PBEsol run on Hf₂Si in I4/mcm, Pb at the Si position, on 1 of 8 sublattice sites finished: energy of substitution = 2.75 eV
PET-MAD-S 1.6 (machine-learned potential) run on Nb₂ZrSnS₈ in P3m1, Al at the Sn position, on 1 of 4 sublattice sites (remark: doubtful: it includes the strain energy of another functional's geometry) finished: energy of substitution = -1.17 eV
r2SCAN+rVV10 run on BaSr2S3 in Immm, F substituting for S (site 1 of 2), 1 in 15 finished: energy of substitution = -0.50 eV
r2SCAN+rVV10 run on Ti5Ni3 in P4/mmm, Mn substituting for Ti (14-fold site), 1 in 20 finished: energy of substitution = 0.95 eV
HSE06 run on rhombohedral SnCdO₃, Be at the Sn position, on 1 of 8 sublattice sites (remark: doubtful: it includes the strain energy of another functional's geometry) finished: energy of substitution = 3.61 eV
r2SCAN+D3(BJ)-ATM+SOC run on Hf₅Ge₃ in P6₃/mcm, In at the Hf position (8-fold site), on 1 of 20 sublattice sites finished: energy of substitution = 2.22 eV
r2SCAN run on AlB₆N₇ in C2, In at the B position (site 3 of 3), on 1 of 24 sublattice sites finished: energy of substitution = 7.23 eV
r2SCAN run on LiTaCoGa in F-43m, Hf substituting for Ta, 1 in 8 finished: energy of substitution = -0.05 eV
PET-OMat-S (machine-learned potential) run on chalcopyrite AgInS2 in I-42d, Ti substituting for Ag, 1 in 8 finished: energy of substitution = -0.37 eV
PBEsol run on CuNi₄Ta in F4̄3m, Fe at the Ni position, on 1 of 16 sublattice sites finished: energy of substitution = 0.47 eV
SG4 run on Ti2Sn in P63/mmc, Si substituting for Sn, 1 in 12 (remark: doubtful: it includes the strain energy of another functional's geometry) finished: energy of substitution = -0.61 eV
PBEsol run on Al₆CuNi₃Pt₂ in Cm, Ga at the Pt position (next to 8 Al, 1 Cu, 4 Ni and 1 Pt), on 1 of 6 sublattice sites finished: energy of substitution = 2.47 eV
HSE06 run on In₃Ag₂Au₃ in C2/m, Mg at the In position (next to 4 Ag and 6 Au), on 1 of 9 sublattice sites (remark: doubtful: it includes the strain energy of another functional's geometry) finished: energy of substitution = -0.79 eV
r2SCAN run on alpha-VSr₂O₄, Mo at the vanadium position, on 1 of 5 sublattice sites finished: energy of substitution = 1.66 eV
HSE06 run on Ga₃In₄Sb₇ in I4̄m2, Al at the Ga position (site 2 of 2), on 1 of 6 sublattice sites (remark: doubtful: it includes the strain energy of another functional's geometry) finished: energy of substitution = -0.07 eV
LDA run on Al₂ScYN₄ in P2/m, Sn at the Sc position, on 1 of 4 sublattice sites (remark: doubtful: it includes the strain energy of another functional's geometry) finished: energy of substitution = 5.70 eV
r2SCAN+rVV10 run on PtNa₂S₂ in Cmc2₁, Cl at the S position (7-fold site), on 1 of 12 sublattice sites finished: energy of substitution = 0.72 eV
r2SCAN+rVV10 run on NaAuO2 in Cmcm, Co substituting for Au, 1 in 8 finished: energy of substitution = -2.46 eV
r2SCAN+rVV10+SOC run on SnPb₄Se₂Te₃ in Fmm2, Bi at the Pb position (site 3 of 4), on 1 of 12 sublattice sites (remark: doubtful: it includes the strain energy of another functional's geometry) finished: energy of substitution = 0.91 eV
r2SCAN run on LaAg4Zn in F-43m, Sr substituting for La, 1 in 4 (remark: doubtful: it includes the strain energy of another functional's geometry) finished: energy of substitution = 0.36 eV
N12 run on Hg₃CdMgS₅ in R3m, Br at the S position (next to 1 Cd and 3 Hg), on 1 of 20 sublattice sites (remark: doubtful: it includes the strain energy of another functional's geometry) finished: energy of substitution = 0.15 eV
PET-OMat-S (machine-learned potential) run on AlNiCoTa in F4̄3m, Zr at the Ta position, on 1 of 8 sublattice sites finished: energy of substitution = -0.53 eV
PBEsol run on Rb2SnAs2 in Ibam, Ge substituting for As, 1 in 12 finished: energy of substitution = 1.20 eV
SevenNet-0 (machine-learned potential) run on TaNb2N3 in P-3m1, C substituting for N (site 4 of 4), 1 in 24 finished: energy of substitution = 0.14 eV